Within RPBE//rev-vdW-DF2, the elementary step *BOC(CH3)(CHC(CH3)(O)) → *acac + *B over Ru(10-11) (acac: acetylacetonate) (remark: not checked against measurements) is found to have a reaction energy E_rxn, non-interacting separate adsorbates of -0.02 eV.

the surface reaction H2O_ads → OH_ads + H_ads on Mo(110) with 8.0 × 10¹⁴ cm⁻² of preadsorbed O (1.12 nm² cell) was studied in RPBE//rev-vdW-DF2 (remark: not checked against measurements), where its reaction energy E_rxn, non-interacting separate adsorbates equals -0.60 eV.